Formula & Case & Functional & Remark & Result \\
\hline
interstitial H near the interface of HfO2/SiO2 on Si0.75Ge0.25(001) strained to Si & 6.6 Å into the Si0.75Ge0.25 from interface 4, the lower (001) face of Si0.75Ge0.25 against SiO2, bonded to 2 Si at charge +1, bonded to 1 Si at charge -1, Fermi level at the VBM of Si0.75Ge0.25, against H2 molecules & r²SCAN & one site in one model; not checked against measurements & formation energy (charge +1) 1.24 eV; formation energy (charge 0) 1.66 eV; formation energy (charge -1) 1.83 eV \\
nitrogen substituting for oxygen in amorphous InGaZnO4 generated with a cooling rate of 3 K/ps & mean over sites, Fermi level at the conduction band minimum, against ½N2 and ½O2 & DD-PBE0 & a learned potential made the glass; not checked against measurements, and a related check on crystals missed; a single hole may be bound too weakly & formation energy (charge 0) 4.71 eV \\